Calculated properties

Ge_Cd in zincblende CdTe (F-43m) was studied in r²SCAN+rVV10, where its unpaired electrons (charge +2) equals 0.0, its unpaired electrons (charge +1) equals 1, its unpaired electrons (charge 0) equals 0.0 and its local moment on the Ge atom (charge +1, in its PAW sphere) equals 0.12 μB.